{"formula": "tetragonal perovskite BaPbO3", "case": "(100)-oriented surface, 12.0 Å film", "xc": "PBE+D3", "ionization energy [eV]": 5.99}
{"formula": "Al2PAs", "sg": "P3m1, no. 156", "case": "(11-20)-oriented surface, 9.9 Å film", "xc": "DFT (PBEsol)", "electron affinity [eV]": 3.97}
{"formula": "BaLa2HfO6", "sg": "P21/c, no. 14", "case": "(001)-oriented surface, 13.1 Å film", "xc": "DFT (PBEsol)", "computed minimum direct band gap [eV]": 2.956}
{"formula": "TaNbTiN3", "sg": "P-6m2", "xc": "DFT (PBE)", "length of lattice vector a [Å]": 2.968, "lattice parameter c [Å]": 16.33}
{"formula": "LuH2", "sg": "I4/mmm, no. 139", "case": "Y_Lu center, under -2% of biaxial strain in the (001) plane, 1 in 8", "xc": "DFT (PBEsol)", "length of lattice vector a [Å]": 3.439, "lattice parameter c [Å]": 5.096, "average of the 8 shortest interatomic distances from the doping site [Å]": 2.182, "per-atom volume change ΔV/V0 [%]": 0.950}
{"formula": "FeCoSi2", "sg": "P21", "case": "(100) surface, 4.4 Å film", "xc": "DFT (PBE)", "specific surface energy [J m-2]": 2.11}
{"formula": "AlN", "sg": "F-43m", "case": "(110) surface, 12.4 Å film", "observed": "AlN (P63mc): ionisation energy = 9.5 eV (air-exposed epitaxial film, unchanged after sputter and anneal, synchrotron ARUPS)", "xc": "r2SCAN+D3(BJ)", "ionization energy [eV]": 5.84}
{"formula": "CuTlSe2", "sg": "I-42d", "case": "(110) surface, 8.3 Å film", "xc": "hybrid DFT (HSE06)", "ionization energy [eV]": 5.40}
{"formula": "Ag4Br3Cl", "sg": "Pm-3m, no. 221", "xc": "PET-OMAD-S+D3(BJ) (machine-learned potential)", "ΔEf [eV atom⁻¹]": -0.41}
{"formula": "monoclinic HfO2", "sg": "P21/c, no. 14", "case": "Hf_i^0 center, 24-atom cell", "xc": "DFT (PBE)", "maximum host-atom displacement [Å]": 0.275}
{"formula": "Sc2ZnS4", "sg": "Fd-3m, no. 227", "xc": "DFT (PBEsol)", "ΔEf [eV atom⁻¹]": -1.63}
{"formula": "MgZnO2", "sg": "Cmmm, no. 65", "xc": "PET-OMAD-S (machine-learned potential)", "mean atomic volume [Å3/atom]": 12.4}
{"formula": "In2TeS", "sg": "Cm", "xc": "PET-MAD-S 1.6+D3(BJ) (machine-learned potential)", "mean atomic volume [Å3/atom]": 30.6}
{"formula": "LaI3", "sg": "R-3, no. 148", "case": "ultrathin sheet, 1 layer", "xc": "PET-MAD-S 1.6+D3(BJ) (machine-learned potential)", "cleavage energy Ecl [J m-2]": 0.17}
{"formula": "PtSn4", "sg": "Ccce, no. 68", "case": "(001)-oriented surface, 9.6 Å film", "xc": "DFT (PBE)", "density of states N(E) averaged over approximately EF ± 0.2 eV [states/eV per atom]": 0.542}
{"formula": "HfZr2SiO8", "sg": "I-4, no. 82", "case": "V_O^0 center (4-fold site), 24-atom cell, from the pure elements", "xc": "rSCAN", "remark": "doubtful: it includes the strain energy of another functional's geometry", "formation energy E_f [eV]": 6.38}
{"formula": "β-TaNO", "case": "(001)-oriented surface, 10.3 Å film", "xc": "HSE06@PBE", "electron affinity [eV]": 4.52}
{"formula": "Co2AlPb2", "sg": "P-3m1, no. 164", "xc": "DFT (LDA)", "density of states N(E) averaged over approximately EF ± 0.4 eV [states/eV per atom]": 0.872}
{"formula": "Si3Ge2C7", "sg": "Cm", "xc": "PET-MAD-S 1.6 (machine-learned potential)", "ΔEf [eV atom⁻¹]": 0.59}
{"formula": "Pt2Pd2GeSi3", "sg": "Pm, no. 6", "xc": "PET-OMAD-S (machine-learned potential)", "bulk modulus K [GPa]": 166}
{"formula": "alpha-cristobalite GeO2", "case": "(001)-oriented surface, 7.3 Å film", "xc": "SCAN", "ionization energy [eV]": 8.46}
{"formula": "CdZnS2", "sg": "R3m, no. 160", "case": "(11-20)-oriented surface, 6.0 Å film", "xc": "HSE03", "electron affinity [eV]": 3.66}
{"formula": "Ga2AlAs3", "sg": "P3m1, no. 156", "case": "(11-20)-oriented surface, 6.1 Å film", "xc": "PBE+D4", "electron affinity [eV]": 4.64}
{"formula": "SrPtSb", "sg": "P-6m2", "xc": "DFT (PBEsol)", "mean atomic volume [Å3/atom]": 26.1}